Calculated properties

Hf3Co2V2Si5 in Pmm2, orthorhombic / DFT-r2SCAN / crystallographic density Dx 7.521 g/cm^3 / avg. NN distance rNN 2.382 Å / unit-cell parameter a 4.052 Å / lattice constant b 8.036 Å / c lattice constant 6.074 Å / ⟨dNN⟩ (V site, 8-fold coordination) 2.658 Å
Ti4TaSi5 in P4/mmm, tetragonal / DFT-r2SCAN / crystallographic density Dx 5.845 g/cm^3 / avg. NN distance rNN 2.718 Å / unit-cell parameter a 2.766 Å / c lattice constant 19.04 Å / ⟨dNN⟩ (Si site, 12-fold coordination) 2.742 Å
Ga4SbSe3 in I4/mmm / DFT-r2SCAN / crystallographic density Dx 6.218 g/cm^3 / avg. NN distance rNN 2.733 Å / unit-cell parameter a 5.562 Å / c lattice constant 11.01 Å / ⟨dNN⟩ (Ga site, 6-fold coordination) 2.772 Å
NiCu4Ag2In2 in C2/m, monoclinic / DFT-r2SCAN / crystallographic density Dx 9.515 g/cm^3 / avg. NN distance rNN 2.574 Å / unit-cell parameter a 9.554 Å / lattice constant b 3.233 Å / c lattice constant 9.070 Å / cell angle beta (conventional cell) 109.1 °
Ga2NP in Pmn21 / DFT-r2SCAN / crystallographic density Dx 4.968 g/cm^3 / avg. NN distance rNN 2.061 Å / unit-cell parameter a 3.496 Å / lattice constant b 6.159 Å / c lattice constant 5.725 Å / Ga-site bond distance averaged over the first neighbor shell 2.039 Å
TiNbCo4 in Pmma, orthorhombic / DFT-r2SCAN (remark: doubtful) / crystallographic density Dx 8.211 g/cm^3 / avg. NN distance rNN 2.501 Å
CeIr3 in R-3m, rhombohedral, -0.8% uniaxial strain along [11-20] / DFT-r2SCAN / crystallographic density Dx 16.71 g/cm^3 / average strain perpendicular to the loading direction 0.322 %
Pd3Zn in Fm-3m / DFT-r2SCAN / crystallographic density Dx 10.86 g/cm^3 / avg. NN distance rNN 2.673 Å / unit-cell parameter a 6.173 Å / ⟨dNN⟩ (Zn site, 8-fold coordination) 2.673 Å
V4S6TeSe in P1, triclinic / r²SCAN+D3(BJ) / crystallographic density Dx 4.445 g/cm^3 / avg. NN distance rNN 2.384 Å / unit-cell parameter a 6.466 Å / lattice constant b 6.466 Å / c lattice constant 6.474 Å / ⟨dNN⟩ (V site, 6-fold coordination) 2.413 Å
NbCo4Ag5 in P4/mmm, tetragonal / DFT-PBEsol / crystallographic density Dx 10.05 g/cm^3 / avg. NN distance rNN 2.674 Å / unit-cell parameter a 2.674 Å / c lattice constant 20.05 Å / Ag-site bond distance averaged over the first neighbor shell 2.685 Å
TiMo15 in Pm-3m, cubic / DFT-r2SCAN / crystallographic density Dx 9.896 g/cm^3 / avg. NN distance rNN 2.723 Å / unit-cell parameter a 6.296 Å / ⟨dNN⟩ (Ti site, 8-fold coordination) 2.733 Å
AgBi2PSe2 in I-4m2, tetragonal / DFT-r2SCAN / crystallographic density Dx 6.077 g/cm^3 / avg. NN distance rNN 2.737 Å / unit-cell parameter a 4.590 Å / ⟨dNN⟩ (Bi site, 4-fold coordination) 2.828 Å